Calculated properties

We ran HSE12s on MgAg2TiSe4 in I-4 and found that its lowest zone-centre optic mode frequency (negative when imaginary) is 32.23 cm-1.

We ran DFT (LDA) on Sr2GeO4 in Ama2 (remark: doubtful: it includes the strain energy of another functional's geometry) and found that its formation enthalpy is -2.84 eV/atom.

When BiIn4Se3 in I4/mmm is calculated with OFR2, the density of states within about 0.2 eV of the Fermi energy is 0.381 states/eV per atom.

When γ-ZrH is calculated with DFT (r2SCAN), the calculated E_gap is 0.00 eV.

We ran r2SCAN-L on RuHfGe in Ima2 and found that its density of states within about 0.4 eV of the Fermi energy is 0.374 states/eV per atom.

We ran SevenNet-0 (machine-learned potential) on Co3AlRu3 in R3m ([0001] axis strained by -3.6%, remaining dimensions unchanged) (remark: not the ground state) and found that its strain energy E_s is 16.37 meV per atom and its uniaxial stress (tension positive) is -11.89 GPa.

When SrSbO3 in C2/m is calculated with DFT (LDA), the formation enthalpy is -2.34 eV/atom.

We ran DFT (PBEsol) on SnGe2SiO8 in Cmmm (remark: without LO-TO splitting) and found that its highest Γ-point phonon frequency is 833 cm-1.

When ordered Ag2Se0.5S0.5 in R-3m is calculated with MACE-MPA-0 (machine-learned potential), the formation enthalpy is 0.01 eV/atom.

When monoclinic tetrathiafulvalene (C6H4S4) is calculated with PBEsol+D3(BJ), the reciprocal of the direction-averaged inverse hole effective mass is 2.064 m_0.

We ran DD-r2SCANH on C2H8N6NiS2 in P21/c (at 4 GPa) and found that its calculated direct gap E_g,dir is 4.500 eV.

We ran hybrid DFT (HSE06) on CuPd3Pt2 in P4/mmm ([100] axis strained by +1.6%, remaining dimensions unchanged) and found that its calculated E_gap is 0.00 eV.

When K2TeI2Br2 in Pmmn is calculated with hybrid DFT (HSE06), the E − E(Fmmm ordering) is 0.901 meV per atom.

We ran LDA+U on Zn2CdMgO4 in R3m (-2% [0001] uniaxial strain) and found that its calculated E_gap is 0.70 eV.

We ran WC on H3GaNF3 in Aem2 ((010)-plane biaxial strain: +0.75%) (remark: doubtful) and found that its reciprocal of the direction-averaged inverse hole effective mass is 4.118 m_0.

We ran DFT (r2SCAN) on SnCuU in P63/mmc and found that its volume is 20.2 Å³ per atom.